When the reaction Rh(EtCp)* + O* → Rh* + cyclo[C(CH2CH3)CH(O)CHCHCH]* on Rh(100) is calculated with rev-vdW-DF2 (remark: this method missed its lab check; the saddle is only one stage's, and another may be higher; DFT didn't follow the whole path), the E_TS − E_IS, with the reactants adsorbed separately as the initial state is 1.79 eV.
We ran optB88-vdW//rev-vdW-DF2 on the reaction MoO2(acac)2* + O* → MoO2(CH3C(O)CHC(CH2)O)(acac)* + OH* on Mo(321) (acac: acetylacetonate) (remark: the same calculation in rev-vdW-DF2 missed its lab check; the barrier may be far too high, as the path may not begin at the reactant's lowest pose) and found that its E_TS − E_IS, with the reactants adsorbed separately as the initial state is 1.46 eV.
When the step from cyclo[CCCH2CH2CCHCH2CH]* and O* (initial state) to cyclo[CCCH2CH2CCCH2CH]* and OH* (final state) on the Ir(100) facet is calculated with r2SCAN+rVV10//rev-vdW-DF2 (remark: the same calculation in rev-vdW-DF2 missed its lab check), the E_TS − E_IS, with the reactants adsorbed separately as the initial state is 1.28 eV.
We ran RPBE//rev-vdW-DF2 on the reaction Ru(dmbd)(CO)3* + O* → Ru(CH3C(CH2)C(CH2)CH2)(CO)3* + OH* on Ru(10-15) (dmbd: 2,3-dimethylbutadiene) and found that its E_TS − E_IS, with the reactants adsorbed separately as the initial state is 1.90 eV.
When the reaction Ta((CH3)3CN)(N(CH3)2)(NH)* + H* → Ta((CH3)3CN)(NH)* + HN(CH3)2* on N-terminated ε-TaN(10-11) is calculated with RPBE//rev-vdW-DF2 (remark: the saddle is only one stage's, and another may be higher; DFT didn't follow the whole path), the E_TS − E_IS, with the reactants adsorbed separately as the initial state is 2.43 eV.
When the surface reaction SiCH3* + H* → CH4* + Si* on the Si-terminated Mo5Si3(110) surface is calculated with r2SCAN+rVV10//rev-vdW-DF2 (remark: the same calculation in rev-vdW-DF2 missed its lab check; a lower path, on which other bonds change too, may exist), the E_TS − E_IS, with the reactants adsorbed separately as the initial state is 2.88 eV.
We ran rev-vdW-DF2 on the step Al(CH3)2Cl* + CuI* → Al(CH3)2ClI* + Cu* on θ-CuAl2(101) terminated by Al/Cu (remark: this method missed its lab check; only an estimate, as no saddle converged; further bonds break past the saddle) and found that its E_TS − E_IS, with the reactants adsorbed separately as the initial state is 0.49 eV.
When the reaction HfI4* + H* → HfI3* + HI* on Hf/N-terminated HfN(100) is calculated with rev-vdW-DF2 (remark: this method missed its lab check; freeing the products takes more than this barrier; a reactant or product has no intact minimum), the E_TS − E_IS, with the reactants adsorbed separately as the initial state is 2.67 eV.